{"compound": "Mn₄Rh₄BiSb₃", "space_group": "P4̄3m", "method": "PBEsol", "lowest zone-center optical phonon frequency (negative if imaginary) [cm-1]": 81.75}
{"compound": "Y₃AlN", "space_group": "Pm3̄m", "system": "(111) plane strained biaxially by +0.8%", "method": "TM", "cell volume per atom [A^3/atom]": 22}
{"compound": "In2S3", "space_group": "C2/m", "method": "r2SCAN-L", "remark": "doubtful: it includes the strain energy of another functional's geometry", "formation energy per atom [eV/atom]": -0.7, "measured": "In2S3 (I41/amd): formation enthalpy -355.8 kJ/mol (298 K)"}
{"compound": "KNa2P", "space_group": "Fm-3m", "method": "B3PW91", "calculated energy gap [eV]": 2.3}
{"compound": "ordered GeS₀.₅Te₀.₅", "space_group": "I4̄2d", "method": "r2SCAN", "near-Fermi-level density of states (DOS, window half-width ≈ 0.2 eV) [states/eV per atom]": 0.370}
{"compound": "Mo2SbP", "space_group": "Pmn21", "method": "AM05", "formation energy per atom [eV/atom]": -0.3}
{"compound": "Pd₅InP", "space_group": "P4/mmm", "system": "in the Ni₅InP lattice", "method": "r2SCAN", "ρph(300 K) in the ab plane [uOhm cm]": 7.754, "phonon-limited electrical resistivity ρc at 300 K [uOhm cm]": 4.553, "electron-phonon coupling strength λ": 0.093, "electron mean free path at 300 K [nm]": 44.80}
{"compound": "Sc₂HfAu₂", "space_group": "P3̄m1", "method": "SCAN", "cell volume per atom [A^3/atom]": 21}
{"compound": "La₂Pt₂Zn", "space_group": "C2/m", "method": "PBEsol", "near-Fermi-level density of states (DOS, window half-width ≈ 0.4 eV) [states/eV per atom]": 0.690, "maximum phonon frequency at Γ (simulation cell) [cm-1]": 180.8}
{"compound": "C54 TiGe2", "space_group": "Fddd", "system": "-0.5% uniaxial strain along [001]", "method": "TASK", "near-Fermi-level density of states (DOS, window half-width ≈ 0.2 eV) [states/eV per atom]": 0.303}
{"compound": "zinc blende BeS", "space_group": "F4̄3m", "method": "PET-OMat-S+D3(BJ) (machine-learned potential)", "κl,avg (300 K) [W/m-K]": 214.9, "average lattice thermal conductivity of the isotopically pure crystal at 300 K [W/m-K]": 238.4}
{"compound": "Sc₄Se₃SCl₄", "space_group": "Fmm2", "method": "PET-OMat-S+D3(BJ) (machine-learned potential)", "Voigt–Reuss–Hill shear modulus [GPa]": 19.55, "Hill Young's modulus EH [GPa]": 48.35, "maximum phonon frequency at Γ (simulation cell) [cm-1]": 325.8, "ΔE_mix vs. Pmmn ScSCl and Pmmn ScSeCl [meV/atom]": 3.229, "polycrystalline Poisson's ratio ν (Hill average)": 0.237}
{"compound": "La₂ZnO₄", "space_group": "I4/mmm", "method": "r2SCAN", "density [g/cm^3]": 6.596, "mean NN distance [angstrom]": 2.237, "lattice parameter a [angstrom]": 4.060, "lattice constant c [angstrom]": 12.44, "average of the 4 shortest interatomic distances from the Zn site [angstrom]": 2.030}
{"compound": "Ba4SiGeO8", "space_group": "Pmn21", "system": "at 16 GPa", "method": "HSE06", "calculated energy gap [eV]": 6.7}
{"compound": "ordered Sn₀.₂₅Si₀.₇₅", "space_group": "Cm", "method": "HSE06", "calculated minimum vertical band gap [eV]": 1.083}
{"compound": "Zr3Ru", "space_group": "Immm", "method": "PBEsol", "cell volume per atom [A^3/atom]": 19}
{"compound": "Ba₄SiP", "space_group": "P4/mmm", "method": "PBEsol", "remark": "doubtful", "ρph(300 K) in the ab plane [uOhm cm]": 96.06, "phonon-limited electrical resistivity ρc at 300 K [uOhm cm]": 109.7, "electron-phonon coupling strength λ": 0.322, "electron mean free path at 300 K [nm]": 3.580}
{"compound": "ordered Cd₀.₅Zn₀.₅Ga₂O₄", "space_group": "R3m", "method": "HSE06", "calculated energy gap [eV]": 2.7}
{"compound": "PtNi₃", "space_group": "R3̄m", "method": "PBEsol+SOC", "total magnetic moment per atom [μ_B/atom]": 0.5, "measured": "Ni0.75Pt0.25 (alloy): saturation moment per atom 0.44 μB"}
{"compound": "MgGeN2", "space_group": "I-42d", "system": "-2.4% biaxial strain in the (110) plane", "method": "HSE06+BSE", "refractive index at 589 nm including excitonic effects": 2.310}
{"compound": "CuBOSe", "space_group": "Cc", "system": "external pressure of 1.5 GPa", "method": "TASK", "calculated minimum vertical band gap [eV]": 2.074}
{"compound": "AuPdAgIn", "space_group": "Pmmm", "method": "r2SCAN", "cell volume per atom [A^3/atom]": 17}
{"compound": "K₃PbSe₃", "space_group": "C2/m", "method": "PBEsol", "formation energy per atom [eV/atom]": -0.8}
{"compound": "SrPbTe₂", "space_group": "R3̄m", "method": "PBEsol", "cell volume per atom [A^3/atom]": 35}